Crystal; Space group; Functional; Remark; ΔE_mix vs. C2/m ZnV2O6 and C2/m ZnTa2O6 [meV atom⁻¹]
ZnTaVO6; Cm; LDA; doubtful: it includes the strain energy of another functional's geometry; 10.63